GGA-PBE predicts that the (210) surface plane of B2 TiTc has a surface energy per unit area of 2.66 J m⁻². GGA-PBE predicts that the (110) surface plane of Cu3Au-type ScIr3 has a surface energy per unit area of 2.27 J m⁻².